Crystal, Symmetry, System, measured, Theory, Remark, Result
Sb2Te3, C2/m, interstitial O, -, "r2SCAN+rVV10, against HSE06's band edges", -, acceptor level position above E_v 0.24 eV; depth ΔE of the deepest defect level from the closer of E_c and E_v 0.24 eV
CdAlAsSe, R3m, -, -, "the study of doping limits (r2SCAN+rVV10, against HSE06's band edges)", -, CBM energy minus n-type Fermi-level pinning energy 0.13 eV; VBM-referenced Fermi energy at the hole-doping limit 0.63 eV; larger of the n-type and p-type doping limits 0.63 eV
AlSe, R-3m, -, -, HSE06+D3, -, calculated band gap E_g 1.64 eV
SeF4, P2_12_12_1, (110) surface plane, -, r2SCAN+rVV10, perhaps lowered by a distortion, surface energy σ 0.42 J/m2
ordered Sn0.25Si0.75, P-4m2, (102) surface plane, -, r2SCAN+rVV10, may be polar, surface energy σ 1.25 J/m2
SmBiS3, P2_1/m, -, -, r2SCAN+rVV10, -, ρ 6.43 g cm⁻³
ZrRh2Cd, Fm-3m, (100) surface plane, -, DFT-r2SCAN, -, surface energy σ 2.03 J/m2
Hf2AlN MAX phase, P63/mmc, dilute H solute, -, DFT-r2SCAN, -, solution energy of H on the N site 0.54 eV; N-site substitutional solution enthalpy of H at solute saturation 1.28 eV; ΔV per H-for-N substitution 1.4 Å3
Sn3WO6, C2/c, C interstitial defect (C_i), -, "the study of a defect (r2SCAN+rVV10, against HSE06's band edges)", -, "defect formation energy for a midgap Fermi level, minimized over the allowed atomic chemical potentials 3.62 eV; formation energy of the interstitial with the Fermi level at midgap, referenced to the pure element 3.62 eV"
CaPtSi3, I4mm, -, -, DFT-r2SCAN, -, average volume per atom 17.6 Å^3/atom
Sr3Si2As4, C2/c, -, -, "r2SCAN for the defects, against the other code's G0W0 band edges", -, p-type pinning level above the G0W0 valence band edge 0.26 eV; E_CBM(G0W0) − E_F at the n-type doping limit -0.69 eV
MgGeBr4, R-3m, (0001) surface plane, -, r2SCAN+rVV10, -, surface energy σ 0.10 J/m2
HfTi2Ge, Cmcm, (010) surface plane, -, r2SCAN+rVV10, -, work function Φ 3.12 eV
rhombohedral GeSe, -, -, "GeSe (Pnma): cohesive energy = 642 kJ/mol (heats of formation); GeSe (orthorhombic, Pnma): density = 5.52 g/cm³", r2SCAN+rVV10, -, ρ 5.49 g cm⁻³; cohesive energy (E_coh) 3.57 eV per atom
GaAlN2, P3m1, -, -, r2SCANh, -, enthalpy of formation -1.16 eV per atom
BaSrCaWO6, Pc, -, -, DFT-r2SCAN, -, enthalpy of formation -3.05 eV per atom
TlCaCl3, Cmcm, -, -, r2SCAN+rVV10, -, enthalpy of formation -2.19 eV per atom
Nb3AlC2, P6_3/mmc, -, -, "r2SCAN, for its lowest face", -, γ_s 2.15 J/m2; electron work function 3.95 eV
Pt7Sn8ReS8, P1, -, -, r2SCANh, -, average volume per atom 19.5 Å^3/atom
α-HgS, -, -, "formation enthalpy = -58.2 kJ/mol (α (cinnabar), 298 K)", r2SCAN+rVV10, -, enthalpy of formation -0.24 eV per atom
Sr2La2MgTi3O12, P1, -, -, DFT-r2SCAN, -, calculated band gap E_g 2.52 eV
MgCdGe2P4, I-4, -, -, DFT-HSE06, -, calculated direct band gap 2.18 eV; calculated band gap in the presence of spin-orbit coupling 2.17 eV
NaSr6Nb(BO3)6, R-3, -, -, DFT-HSE06, -, calculated direct band gap 4.58 eV
NaLiBi, Pmmn, -, -, r2SCAN+rVV10, -, magnetization M 0.00 μB/atom